Crystal, Space group, Case, Functional, Result
Ba4Hf3O10, I4/mmm, +1.5% shear strain between [100] and [001], DFT-PBEsol, total energy per atom referenced to zero strain 0.661 meV per atom; shear stress σ_s 0.929 GPa
tetragonal Al2InP2As, I-4m2, "-4.5% biaxial strain in the (110) plane, other dimensions held", SG4, total energy per atom referenced to zero strain 53.49 meV per atom; mean in-plane stress σ_∥ (positive = tensile) -9.208 GPa
tetragonal gallium aluminum nitride (GaAl3N4), P-4m2, -1.2% biaxial strain in the (001) plane, DFT-r2SCAN, total energy per atom referenced to zero strain 3.028 meV per atom; mean in-plane stress σ_∥ (positive = tensile) -3.677 GPa
monoclinic Ag2PbO2 (silver plumbite), C2/c, +2.4% biaxial strain in the (010) plane, DFT-PBEsol, total energy per atom referenced to zero strain 5.127 meV per atom; mean in-plane stress σ_∥ (positive = tensile) 1.993 GPa
BeCdGe2As4, I-4, "+2% uniaxial strain along [001], other dimensions held", DFT-r2SCAN, "total energy per atom referenced to zero strain 3.014 meV per atom; uniaxial stress (+ tensile, − compressive) 2.122 GPa"
orthorhombic TiSrSi2O7, Cmcm, +0.75% uniaxial strain along [001], SevenNet-l3i5 (machine-learned potential), "total energy per atom referenced to zero strain 0.518 meV per atom; uniaxial stress (+ tensile, − compressive) 1.716 GPa"
tetragonal CuK4CsO2Se, P4/mmm, +1.5% uniaxial strain along [001], mBEEF, "total energy per atom referenced to zero strain 1.090 meV per atom; uniaxial stress (+ tensile, − compressive) 0.698 GPa"
chalcopyrite CdSnP2, I-42d, +4.5% shear strain between [110] and [001], MACE-MPA-0 (machine-learned potential), total energy per atom referenced to zero strain 4.552 meV per atom; shear stress σ_s 1.236 GPa
hexagonal scandium copper silicide (ScCuSi), P6_3/mmc, -1.6% biaxial strain in the (0001) plane, PET-MAD-S 1.6 (machine-learned potential), total energy per atom referenced to zero strain 5.868 meV per atom; mean in-plane stress σ_∥ (positive = tensile) -3.783 GPa
orthorhombic In2O3 (indium oxide), Pbcn, +1.5% uniaxial strain along [010], r2SCAN+D4, "total energy per atom referenced to zero strain 1.861 meV per atom; uniaxial stress (+ tensile, − compressive) 3.273 GPa"
rhombohedral CuBa2O2F, R-3m, +2% biaxial strain in the (0001) plane, r2SCAN+D3(BJ)-ATM, total energy per atom referenced to zero strain 3.152 meV per atom; mean in-plane stress σ_∥ (positive = tensile) 1.124 GPa
orthorhombic Sn3SiGe4, Amm2, +0.5% biaxial strain in the (100) plane, MACE-MPA-0 (machine-learned potential), total energy per atom referenced to zero strain 0.360 meV per atom; mean in-plane stress σ_∥ (positive = tensile) 0.423 GPa